r²SCAN predicts that an O atom (bonded to 2 In and 1 Ga at 1.93 to 2.20 Å) in a-InGaZnO₄ (cooling rate 3 K/ps) (sample 6, generated by quenching, no defect introduced) (remark: such values missed their lab check; a learned potential made the glass) has a ¹⁷O quadrupole coupling constant (C_Q) of 3.82 MHz and an EFG tensor asymmetry of 0.66.

HSE06 on r²SCAN geometries gives an O atom (bonded to 3 In and 1 Ga at 2.03 to 2.32 Å) in non-crystalline In-Ga oxide of metal composition In:Ga = 1:1 (sample 8, generated by quenching, no defect introduced) (remark: such values missed their lab check; a learned potential made the glass) a ¹⁷O quadrupole coupling constant (C_Q) of -3.20 MHz.

HSE06 on r²SCAN geometries predicts that an O atom (neighbours Ga at 1.79 Å (which has 4 O), Ga at 1.84 Å (4 O), Zn at 2.00 Å (5 O); 3.18 Å from the defect) at an O vacancy holding one H (charge +1; as H on metal; the missing O was bonded to 2 Ga and 1 Zn; nearest metals Ga at 1.8 Å, Zn at 2.1 Å, Ga at 2.8 Å, Zn at 2.9 Å and Ga at 3.2 Å) in amorphous Ga-Zn oxide (Ga:Zn = 1:1) (remark: such values missed their lab check; a learned potential made the glass) has a ¹⁷O quadrupole coupling constant (C_Q) of 5.67 MHz and an EFG tensor asymmetry of 0.60.

HSE06 on r²SCAN geometries gives an O atom (bonded to 2 In and 2 Ga at 1.90 to 2.30 Å) in amorphous In-Ga-Zn oxide (In:Ga:Zn = 2:3:1) (defect-free, quenched sample 6) (remark: such values missed their lab check; a learned potential made the glass) a ¹⁷O quadrupole coupling constant (C_Q) of 3.10 MHz.

LAK on r²SCAN geometries gives an O atom (of a hydroxyl; neighbours In at 2.19 Å (which has 6 O), In at 2.22 Å (6 O), In at 2.25 Å (6 O); H at 1.012 Å; 1.01 Å from the defect) at interstitial H (charge +1; as a hydroxyl; nearest metals In at 2.6 Å, In at 2.7 Å, In at 2.8 Å, In at 2.9 Å and In at 3.0 Å) in amorphous In-Zn oxide (In:Zn = 2:1) (remark: such values missed their lab check; a learned potential made the glass) a ¹⁷O quadrupole coupling constant (C_Q) of -4.46 MHz and an EFG tensor asymmetry of 0.23.

LAK on r²SCAN geometries gives an O atom (bonded to 2 Ga and 1 Zn; 2.64 Å from the defect) at an O vacancy (charge +2; the missing O was bonded to 3 Ga and 1 Zn; nearest metals Ga at 2.4 Å, Ga at 2.4 Å, Ga at 2.5 Å, Zn at 2.7 Å and Zn at 3.0 Å) in non-crystalline Ga-Zn oxide of metal composition Ga:Zn = 2:1 (remark: such values missed their lab check; a learned potential made the glass; includes a lasting rearrangement of the glass) a ¹⁷O quadrupole coupling constant (C_Q) of 6.00 MHz.

r²SCAN predicts that an O atom (bonded to 4 In; 3.80 Å from the defect) at an O vacancy holding one H (charge -1; as H on metal; the missing O was bonded to 4 In; nearest metals In at 1.9 Å, In at 2.1 Å, In at 2.4 Å, In at 2.9 Å and Ga at 3.5 Å) in amorphous InGaZnO_x (In/Ga/Zn molar ratio 3/2/1) (remark: such values missed their lab check; a learned potential made the glass; it may ionize in a larger cell; metals trap two of the electrons, and in HSE06 such forms are almost never as stable as charge +1) has a ¹⁷O quadrupole coupling constant (C_Q) of 3.20 MHz and an EFG tensor asymmetry of 0.75.

LAK on r²SCAN geometries gives an O atom (bonded to 3 Ga; 2.08 Å from the defect) at an O vacancy (charge +2; the missing O was bonded to 3 Ga; nearest metals Ga at 2.4 Å, Ga at 2.7 Å, Ga at 2.8 Å, Ga at 3.0 Å and Ga at 3.0 Å) in am-Ga₂O₃ (remark: such values missed their lab check; a learned potential made the glass) a ¹⁷O quadrupole coupling constant (C_Q) of 5.79 MHz.

r²SCAN gives an O atom (bonded to 2 Ga and 1 Zn; 2.54 Å from the defect) at interstitial H (charge -1; as H on metal; nearest metals Zn at 1.7 Å, Ga at 1.7 Å, Zn at 2.8 Å, Ga at 3.1 Å and Ga at 3.1 Å) in non-crystalline Ga-Zn oxide of metal composition Ga:Zn = 5:1 (remark: such values missed their lab check; a learned potential made the glass; usually not the lowest form at this charge) a ¹⁷O quadrupole coupling constant (C_Q) of 5.43 MHz and an EFG tensor asymmetry of 0.76.

r²SCAN gives an O atom (neighbours Ga at 1.79 Å (which has 4 O), Ga at 1.84 Å (4 O), Ga at 1.95 Å (6 O); 3.03 Å from the defect) at an O vacancy holding one H (charge +1; as H on metal; the missing O was bonded to 4 Ga; nearest metals Ga at 1.9 Å, Ga at 2.1 Å, Ga at 2.5 Å, Ga at 2.7 Å and Ga at 3.0 Å) in amorphous In-Ga oxide (In:Ga = 1:5) (remark: such values missed their lab check; a learned potential made the glass; the structure isn't a minimum in HSE06; includes a lasting rearrangement of the glass) a ¹⁷O quadrupole coupling constant (C_Q) of 5.33 MHz and an EFG tensor asymmetry of 0.48.

HSE06 on r²SCAN geometries gives an O atom (bonded to 2 In, 1 Ga and 1 Zn at 1.94 to 2.43 Å) in amorphous InGaZnO_x (In/Ga/Zn molar ratio 4/1/1) (sample 5, generated by quenching, no defect introduced) (remark: such values missed their lab check; a learned potential made the glass) a ¹⁷O quadrupole coupling constant (C_Q) of -2.39 MHz.

HSE06 on r²SCAN geometries predicts that an O atom (bonded to 2 In and 1 Ga; 2.66 Å from the defect) at interstitial H (charge -1; as H on metal; nearest metals In at 1.7 Å, Ga at 2.4 Å, Ga at 2.9 Å, In at 2.9 Å and In at 3.2 Å) in amorphous InGaZnO_x (In/Ga/Zn molar ratio 3/1/1) (remark: such values missed their lab check; a learned potential made the glass; usually not the lowest form at this charge) has a ¹⁷O quadrupole coupling constant (C_Q) of 5.80 MHz.

r²SCAN gives an O atom (bonded to 2 In and 2 Zn; 3.22 Å from the defect) at interstitial H (charge +1; as a hydroxyl; nearest metals Zn at 2.4 Å, In at 2.6 Å, Zn at 2.7 Å, In at 2.7 Å and In at 2.8 Å) in amorphous In-Zn oxide (In:Zn = 5:1) (remark: such values missed their lab check; a learned potential made the glass) a ¹⁷O quadrupole coupling constant (C_Q) of 2.92 MHz and an EFG tensor asymmetry of 0.15.

r²SCAN gives an O atom (bonded to 2 In and 1 Ga; to 3 In and 1 Ga without the defect; 2.55 Å from the defect) at interstitial H (charge -1; as H on metal; nearest metals In at 1.7 Å, In at 2.7 Å, In at 2.9 Å, In at 3.3 Å and In at 3.4 Å) in non-crystalline In-Ga oxide of metal composition In:Ga = 2:1 (remark: such values missed their lab check; a learned potential made the glass; usually not the lowest form at this charge; includes a lasting rearrangement of the glass) a ¹⁷O quadrupole coupling constant (C_Q) of -4.75 MHz and an EFG tensor asymmetry of 0.27.

HSE06 on r²SCAN geometries gives an O atom (bonded to 2 In and 1 Zn; to 2 In and 2 Zn without the defect; 1.82 Å from the defect) at interstitial H (charge +1; as a hydroxyl; nearest metals Zn at 2.3 Å, In at 2.5 Å, In at 2.6 Å, In at 2.8 Å and In at 2.9 Å) in non-crystalline In-Zn oxide of metal composition In:Zn = 1:2 (remark: such values missed their lab check; a learned potential made the glass) a ¹⁷O quadrupole coupling constant (C_Q) of 4.38 MHz.

r²SCAN gives an O atom (bonded to 1 In and 2 Zn at 1.87 to 2.05 Å) in amorphous InGaZnO_x (In/Ga/Zn molar ratio 2/1/3) (sample 7, generated by quenching, no defect introduced) (remark: such values missed their lab check; a learned potential made the glass) a ¹⁷O quadrupole coupling constant (C_Q) of 5.56 MHz and an EFG tensor asymmetry of 0.46.

HSE06 on r²SCAN geometries gives an O atom (bonded to 1 Ga and 2 Zn; 3.93 Å from the defect) at an O vacancy holding one H (charge -1; as H on metal; the missing O was bonded to 1 Ga and 3 Zn; nearest metals Ga at 1.8 Å, Zn at 2.1 Å, Zn at 2.2 Å, Zn at 2.8 Å and Zn at 3.2 Å) in non-crystalline Ga-Zn oxide of metal composition Ga:Zn = 1:2 (remark: such values missed their lab check; a learned potential made the glass; metals trap two of the electrons, and in HSE06 such forms are almost never as stable as charge +1) a ¹⁷O quadrupole coupling constant (C_Q) of 3.97 MHz.

LAK on r²SCAN geometries predicts that an O atom (bonded to 2 In and 1 Ga; 3.41 Å from the defect) at an O vacancy holding one H (charge +1; as H on metal; the missing O was bonded to 2 Ga; nearest metals Ga at 1.8 Å, Ga at 2.0 Å, Ga at 2.7 Å, In at 3.3 Å and In at 3.6 Å) in non-crystalline In-Ga oxide of metal composition In:Ga = 1:2 (remark: such values missed their lab check; a learned potential made the glass) has a ¹⁷O quadrupole coupling constant (C_Q) of 5.11 MHz.

r²SCAN gives an O atom (bonded to 3 In and 1 Zn; to 3 In without the defect; 3.35 Å from the defect) at interstitial H (charge -1; as a hydroxyl; nearest metals Zn at 2.5 Å, Zn at 2.6 Å, Ga at 2.7 Å, In at 2.9 Å and Zn at 3.0 Å) in amorphous InGaZnO_x (In/Ga/Zn molar ratio 1/1/2) (remark: such values missed their lab check; a learned potential made the glass; metals trap two of the electrons, and in HSE06 such forms are almost never as stable as charge +1; includes a lasting rearrangement of the glass) a ¹⁷O quadrupole coupling constant (C_Q) of 1.98 MHz and an EFG tensor asymmetry of 0.69.

LAK on r²SCAN geometries gives an O atom (bonded to 2 In, 1 Ga and 1 Zn; 2.52 Å from the defect) at an O vacancy holding one H (charge -1; as H on metal; the missing O was bonded to 1 In and 2 Ga; nearest metals In at 1.7 Å, Ga at 1.9 Å, Ga at 1.9 Å, Ga at 3.2 Å and Ga at 3.6 Å) in amorphous In-Ga-Zn oxide (In:Ga:Zn = 1:4:1) (remark: such values missed their lab check; a learned potential made the glass; metals trap two of the electrons, and in HSE06 such forms are almost never as stable as charge +1) a ¹⁷O quadrupole coupling constant (C_Q) of -2.62 MHz.

LAK on r²SCAN geometries predicts that an O atom (bonded to 4 In; 3.19 Å from the defect) at interstitial H (charge -1; as a hydroxyl; nearest metals In at 2.5 Å, In at 2.6 Å, In at 2.7 Å, In at 2.8 Å and In at 2.9 Å) in am-In₂O₃ (remark: such values missed their lab check; a learned potential made the glass; it may ionize in a larger cell; metals trap two of the electrons, and in HSE06 such forms are almost never as stable as charge +1; includes a lasting rearrangement of the glass) has a ¹⁷O quadrupole coupling constant (C_Q) of 1.11 MHz.

HSE06 on r²SCAN geometries predicts that an O atom (bonded to 1 In and 3 Zn; 2.91 Å from the defect) at an O vacancy with one H 2.7 Å away (charge -1; as H on metal; the missing O was bonded to 1 In and 3 Zn; the metals nearest to the vacant site are Zn at 1.6 Å, Zn at 1.8 Å, In at 2.0 Å, Zn at 2.2 Å and Zn at 3.1 Å) in amorphous In-Ga-Zn oxide (In:Ga:Zn = 5:1:6) (remark: such values missed their lab check; a learned potential made the glass; it may ionize in a larger cell; metals trap two of the electrons, and in HSE06 such forms are almost never as stable as charge +1) has a ¹⁷O quadrupole coupling constant (C_Q) of 2.71 MHz.

r²SCAN gives an O atom (bonded to 1 In, 1 Ga and 1 Zn; 3.74 Å from the defect) at an O vacancy holding one H (charge -1; as H on metal; the missing O was bonded to 1 In, 1 Ga and 1 Zn; nearest metals Ga at 1.5 Å, In at 1.8 Å, Zn at 2.1 Å, In at 3.6 Å and In at 3.6 Å) in amorphous InGaZnO_x (In/Ga/Zn molar ratio 2/1/1) (remark: such values missed their lab check; a learned potential made the glass; it may ionize in a larger cell; metals trap two of the electrons, and in HSE06 such forms are almost never as stable as charge +1) a ¹⁷O quadrupole coupling constant (C_Q) of 4.26 MHz and an EFG tensor asymmetry of 0.44.

HSE06 on r²SCAN geometries gives an O atom (neighbours Ga at 1.84 Å (which has 3 O), Zn at 1.94 Å (4 O), Ga at 2.17 Å (5 O), In at 2.28 Å (5 O); 2.93 Å from the defect) at interstitial H (charge -1; as H on metal; nearest metals Ga at 1.6 Å, Zn at 1.8 Å, Ga at 3.1 Å, In at 3.2 Å and Ga at 3.3 Å) in amorphous InGaZnO_x (In/Ga/Zn molar ratio 1/3/2) (remark: such values missed their lab check; a learned potential made the glass; usually not the lowest form at this charge) a ¹⁷O quadrupole coupling constant (C_Q) of -2.07 MHz and an EFG tensor asymmetry of 0.89.